At the HISS level, an O vacancy near the a-Al<sub>2</sub>O<sub>3</sub>/c-In<sub>2</sub>O<sub>3</sub>(001) (bixbyite) interface (0.1 Å into the amorphous Al2O3 from interface 1) (remark: one site in one model; shallow levels aren't counted; a nearby site is lower; a lower state of another sort isn't counted; includes a wider rearrangement of the stack; a lower structure may be missing) shows a ground-state defect charge q for ε<sub>F</sub> at the valence-band maximum of In<sub>2</sub>O<sub>3</sub> (bixbyite) of 2 e and a thermodynamically stable charge state q at E<sub>F</sub> = E<sub>c</sub> of bixbyite In<sub>2</sub>O<sub>3</sub> of 0.00 e.